Calculated properties

HSE06 ΔSCF on r2SCAN+rVV10 geometries predicts that a Cl atom (in Cl2HSi; bonded to Si) of reacted SiHCl3 (split into Cl2HSi (on N and Si) and Cl (on Si)) on clean β-Si3N4(0001) surface (coverage 0.67 per nm²) (remark: its lab check passed, but had no case like this; the surface is metastable, as it has a lower form; other products may be lower) has a core-level Cl 2p3/2 binding energy (from the vacuum level of the adsorbate-free surface, calibrated to one measured line) of 206.04 eV.